Computed values

| Crystal | Space group | System | Method | Remark | Result |
|---|---|---|---|---|---|
| InAlP2 | P-4m2 | Ag on Al's site | DD-RSH-CAM | - | distance between Ag and its nearest neighbor P in the -2 charge state 2.50 angstrom; Δr(Ag) from the lattice site, q = -2 0.01 angstrom |
| clean Ir(111) | - | N atom (in C8H20N2Si; bonded to H, C and Si, and to Ir of the surface) of reacted SiH2(NHtBu)2 (split into C8H20N2Si (on Ir) and 2 × H (on Ir)), θ = 0.63 nm⁻² | r2SCAN on r2SCAN+rVV10 geometries | other products may be lower | ground-state QTAIM charge of N -1.41 e; Bader charge on N in the core-hole state, including the charge of the hole -1.34 e; ΔN_Bader of the adsorbate (core-hole state minus ground state, overestimates charge transfer) 0.72 |
| Y2Si2O7 in non-crystalline form | - | reaction Si-O + NH3 → Si-NH2 + H-O of one molecule with one Si-O bond, at one 1.61 Å bond between the attacked Si (bonded to 4 O) and the leaving O (bonded to 1 Si and 2 Y, at 88° and 141° to the bond), selected for its low transition state | PBE0-D3(BJ) on r2SCAN+rVV10 geometries | the same calculation in r2SCAN+rVV10 missed its lab check on reaction energies; a learned potential made the glass; other bonds change too; the search is unsure in glasses with a metal; the attacked bond doesn't fully break | energy of the product minus that of the free molecule plus the empty glass 0.00 eV |
| cyclo[CCCHCHCH] adsorbed on Al-terminated Ni2Al3(10-11) | - | - | r2SCAN+rVV10//rev-vdW-DF2 | the same calculation in rev-vdW-DF2 missed its lab check | E_form using CH4 gas and H2 gas as references 5.46 eV |
| ordered Hf0.5Zr0.5O2 | Cmmm, orthorhombic | Ba substituting for Hf (Ba_Hf) | r2SCAN with HSE06 band edges + a polaron self-interaction correction | - | zero-phonon transition energy for electron capture by the q = -1 defect 4.28 eV; Franck-Condon shift d_FC for capture of an electron by a center of charge -1 1.37 eV; mean phonon energy of the q → q − 1 electron-capture transition with q = -1 54 meV; lower limit on the Huang–Rhys factor for electron capture by a center of charge -1 25.2; classical electron capture barrier ΔE_b (initial charge -1) 1.55 eV; emission linewidth at 300 K for electron capture by the -1 charge state 0.73 eV |
| [WO2(C7H4O3)(OH)2]²⁻ dissolved in water | - | octahedral, singlet, ligand bound by 1 carboxyl O and 1 phenolic O; ligand, in any protonation state: salicylate | ωB97M-V/SMD//B3LYP-D4 with 12 explicit outer waters | - | total IAO charge on the outer water molecules -0.43 e |
| GaAs | F-43m | Be on Ga's site at the Ga core of the Frank partial of vacancy type, Burgers vector 1/3⟨111⟩, line along ⟨110⟩, fault plane (111), lowest core structure found, one defect per 16.0 Å of line | dielectric-dependent r2SCAN hybrid on r2SCAN geometries | the same calculation in r2SCAN missed its lab check in Si; includes the potential of a charged line, which depends on the cell | dislocation binding energy of the defect with charge -1, positive if attractive 0.15 eV |
| TaN | P-6m2, hexagonal | Ge substituting for N (Ge_N) | r2SCAN | not checked against measurements; may not be converged with the cell's size | Ge impurity formation energy, referenced to bulk Ge and N2 7.09 eV |